{"compound": "substitutional Cr on the W site with an adjacent H adatom in freestanding single-layer 2H-WS2", "method": "r²SCAN+rVV10", "most stable charge with Fermi level in mid gap [e]": 0.00}
{"compound": "substitutional Te on the Se site in freestanding 2H-WSe2 monolayer", "method": "rev-vdW-DF2", "most stable charge with Fermi level in mid gap [e]": 0.00}